DFT results

With DFT-PBEsol, we obtain for rhombohedral PdNi<sub>2</sub>Si<sub>4</sub> (space group R-3m) a compression modulus of 172 GPa.

With MACE-MPA-0 (machine-learned potential), we obtain for hexagonal Y<sub>3</sub>MnAl<sub>3</sub>Si<sub>2</sub> (space group P-62m) (remark: not the ground state) a compression modulus of 83 GPa.

Calculations on cubic Ni<sub>2</sub>In<sub>3</sub>Sn (space group Pn-3m) with SevenNet-l3i5 (machine-learned potential) yield a compression modulus of 78 GPa.

Calculations on hexagonal Y<sub>3</sub>CuGa<sub>2</sub>Al<sub>3</sub> (space group P-62m) with DFT-PBEsol yield a compression modulus of 87 GPa.

Calculations on monoclinic Na<sub>2</sub>Li<sub>2</sub>MgZnTe<sub>4</sub> (space group Cm) with DFT-HSE06 yield a compression modulus of 25 GPa.

With MACE-MPA-0 (machine-learned potential), we obtain for tetragonal Co<sub>3</sub>Pt<sub>2</sub>Al (space group P4/mmm) a compression modulus of 201 GPa.

Calculations on tetragonal Zr<sub>6</sub>PdIn (space group I4/mmm) with PET-OMat-S (machine-learned potential) yield a compression modulus of 95 GPa.

Calculations on tetragonal Nb<sub>8</sub>Ni (space group I4/mmm) with DFT-PBEsol yield a compression modulus of 188 GPa.

With DFT-PBEsol, we obtain for rhombohedral CsRb<sub>3</sub>Gd<sub>4</sub>Se<sub>8</sub> (space group R-3m) a compression modulus of 38 GPa.

With PET-OMAD-S (machine-learned potential), we obtain for tetragonal Hf<sub>3</sub>ScGe<sub>4</sub>Sb<sub>4</sub> (space group I4mm) a compression modulus of 97 GPa.

Calculations on monoclinic CsKCdPbO<sub>4</sub> (space group P2/m) with DFT-PBEsol yield a compression modulus of 78 GPa.

With DFT-PBEsol, we obtain for MgPtIn (space group I4mm) a compression modulus of 108 GPa.